DFT-LDA run on U₂SbAsSe₂ [No. 11] finished: density of states within about 0.4 eV of the Fermi energy = 1.956 states/eV per atom, spin polarization P close to the Fermi level = 78.86 %, largest single-site spin moment (m_max) = 2.070 μB
GGA-PBEsol run on FeGaGe [Fddd] finished: density of states within about 0.4 eV of the Fermi energy = 0.500 states/eV per atom, spin polarization P close to the Fermi level = -21.94 %, largest single-site spin moment (m_max) = 1.196 μB
r2SCAN meta-GGA run on ordered TiPdAuIn₀.₅Al₀.₅ [No. 115] finished: density of states within about 0.4 eV of the Fermi energy = 0.549 states/eV per atom
optB88-vdW run on Y₃Cu₃Al₂In [No. 38] finished: density of states within about 0.4 eV of the Fermi energy = 0.538 states/eV per atom
r2SCAN meta-GGA run on Mn₃Pd₁₂Sb [No. 123], neutral Pd vacancy (site 4 of 5), 32 atoms per supercell finished: density of states within about 0.4 eV of the Fermi energy = 0.643 states/eV per atom, spin polarization P close to the Fermi level = -7.95 %, total magnetization of the cell = 29.12 μB, largest single-site spin moment (m_max) = 4.332 μB
optB88-vdW run on TaMoRhCo [No. 69] finished: density of states within about 0.4 eV of the Fermi energy = 0.913 states/eV per atom, E_mix (ref. Mo₂RhCo and Ta₂RhCo, both Pmmm) = -12.91 meV atom⁻¹
r2SCAN meta-GGA run on MgY₂CoC [No. 123], Pd at the Co position, with 16.7% palladium finished: density of states within about 0.4 eV of the Fermi energy = 0.573 states/eV per atom
HSE06 hybrid DFT run on Hf2CSe [R3m], Zr substituting for Hf (site 1 of 2), 1 in 14 finished: density of states within about 0.4 eV of the Fermi energy = 0.140 states/eV per atom
r2SCAN meta-GGA run on Mg₂YPt₉ [No. 123], Ca at the Mg position, 1 out of 4 finished: density of states within about 0.4 eV of the Fermi energy = 0.731 states/eV per atom
GGA-PBEsol run on WCr₂BiO₈ [No. 65], neutral O vacancy (next to 2 Cr), 24 atoms per supercell finished: density of states within about 0.4 eV of the Fermi energy = 0.239 states/eV per atom, spin polarization P close to the Fermi level = 79.51 %, total magnetization of the cell = 12 μB, largest single-site spin moment (m_max) = 2.351 μB
r2SCAN+D3(BJ) run on MgZr₃C₂ [No. 194] finished: density of states within about 0.4 eV of the Fermi energy = 0.515 states/eV per atom
rev-vdW-DF2 run on Nb₄GaC₃ [No. 194], Hf at the Nb position (3-fold site), with 4.17% hafnium finished: density of states within about 0.4 eV of the Fermi energy = 0.282 states/eV per atom
HSE06 hybrid DFT run on V₅BGe₃ [No. 193], Ti at the vanadium position (8-fold site), 1 out of 20 finished: density of states within about 0.4 eV of the Fermi energy = 0.442 states/eV per atom
GGA-PBEsol run on Zr4InGe [P4/mcc], Cd substituting for In, 25% Cd finished: density of states within about 0.4 eV of the Fermi energy = 0.897 states/eV per atom
r2SCAN+SOC run on Ru₂Pt₂NiAl₅ [No. 123], neutral Al antisite on the Pt site, 40 atoms per supercell finished: density of states within about 0.4 eV of the Fermi energy = 0.353 states/eV per atom
GGA-PBEsol run on TaNbRu₅Co [No. 123], Pt at the Co position, 1 out of 4 finished: density of states within about 0.4 eV of the Fermi energy = 1.059 states/eV per atom
HISS run on ZrPd₂Si₂ [No. 139] finished: density of states within about 0.4 eV of the Fermi energy = 0.362 states/eV per atom
r2SCAN+SOC run on V3Cr4 [R-3] finished: density of states within about 0.4 eV of the Fermi energy = 0.854 states/eV per atom
vdW-DF3-opt2 run on Nb2FePd [P4/mmm], Ni substituting for Fe, 25% Ni finished: density of states within about 0.4 eV of the Fermi energy = 0.966 states/eV per atom
AM05 run on CaY₂InN [No. 123] finished: density of states within about 0.4 eV of the Fermi energy = 0.382 states/eV per atom
HSE06 hybrid DFT run on Hf₃TiN [No. 221] finished: density of states within about 0.4 eV of the Fermi energy = 0.705 states/eV per atom, Voigt–Reuss–Hill shear modulus = 98.19 GPa, isotropic Young's modulus in the Voigt–Reuss–Hill (VRH) scheme = 243.9 GPa, C11 = 273.1 GPa, C12 = 99.76 GPa, C44 = 106.7 GPa
HISS run on mitrofanovite Pt₃Te₄ [No. 166], Au at the Pt position (next to 6 Te), 1 out of 12 finished: density of states within about 0.4 eV of the Fermi energy = 0.280 states/eV per atom
GGA-PBEsol run on SrRhGa₃ [No. 107] finished: density of states within about 0.4 eV of the Fermi energy = 0.496 states/eV per atom
r2SCAN+D3(BJ) run on BaPdSn₃ [No. 107], neutral Pd antisite on the Sn site (8-fold site), 25 atoms per supercell finished: density of states within about 0.4 eV of the Fermi energy = 0.389 states/eV per atom
r2SCAN-L run on Ca₃LaAl₈ [No. 160] finished: density of states within about 0.4 eV of the Fermi energy = 0.513 states/eV per atom
r2SCAN+rVV10 run on SrCaPd6Ga [Cm] finished: density of states within about 0.4 eV of the Fermi energy = 0.342 states/eV per atom
AM05 run on Sr2Zn4AlGe3 [P-4m2] finished: density of states within about 0.4 eV of the Fermi energy = 0.231 states/eV per atom
HSE06 hybrid DFT run on RhPt3 [Fmmm] finished: density of states within about 0.4 eV of the Fermi energy = 1.165 states/eV per atom
WC run on Sc₃Pd₄Ag [No. 166], Cu at the Pd position (next to 3 Ag, 6 Pd and 5 Sc), 1 out of 16 finished: density of states within about 0.4 eV of the Fermi energy = 0.602 states/eV per atom
rev-vdW-DF2 run on Ca₂ScPt₇P₃ [No. 119], neutral Sc antisite on the Pt site (site 2 of 4), 26 atoms per supercell finished: density of states within about 0.4 eV of the Fermi energy = 0.355 states/eV per atom
r2SCAN+rVV10 run on A15-type V₃Ge finished: density of states within about 0.4 eV of the Fermi energy = 1.188 states/eV per atom
DFT-LDA run on Mo₃VS₄Te₄ [No. 44] finished: density of states within about 0.4 eV of the Fermi energy = 0.425 states/eV per atom